Calculated properties

* VSn3S6Se2 (Cm), neutral Cu interstitial, 24-atom cell, from the pure elements: DFT-PBEsol formation energy E_f -0.96 eV
* RuWO₅ (Pmma), neutral interstitial fluorine (Fᵢ), 28-site supercell: WC D(E) averaged from about 0.4 eV below to about 0.4 eV above EF 0.217 states/eV per atom
* Sc₅PtNi₄ (P4/mmm), (101) surface plane, slab thickness = 9.3 Å: MACE-MPA-0 (machine-learned potential) surface energy σ 1.61 J/m2
* LiIrF6 (R-3), Na substituting for Li, 1 in 4: hybrid DFT (HSE06) M_tot per cell 7.998 μ_B, maximum site-projected spin moment 1.397 μ_B
* Mg₂RhSi (P6₃/mmc), (101̄0) surface plane, slab thickness = 10.8 Å: DFT-PBEsol WF 3.75 eV
* RhTeBr (P2₁/m), nanosheet, layer count 1: rVV10 conduction band minimum below the vacuum level 5.52 eV
* ZnTe (P6₃mc): DFT (r2SCAN) enthalpy of formation -0.56 eV per atom [lab value: ZnTe (zincblende, F-43m): formation enthalpy -119.2 kJ/mol (298 K)]
* RuCo2Ni2Al5 (Cm), (11-20) surface, 6.1 Å film: hybrid DFT (HSE06) WF 4.79 eV
* Y4N3 (I4/mmm): hybrid DFT (HSE06) theoretical band gap Eg 0.00 eV
* Zn₃CdSTe₃ (R3m): DFT (LDA) (remark: doubtful: it includes the strain energy of another functional's geometry) enthalpy of formation -0.43 eV per atom
* Cs₂AgInCl₆ (I4/mmm), substitutional sulfur impurity at the chlorine site (S_Cl), substituted fraction x = 1/18: DFT (r2SCAN) energy of substitution 2.90 eV
* scheelite-type ZrSiO₄, substitutional iridium impurity at the zirconium site (Ir_Zr), substituted fraction x = 1/8: TM M_tot per cell 1 μ_B, maximum site-projected spin moment 0.662 μ_B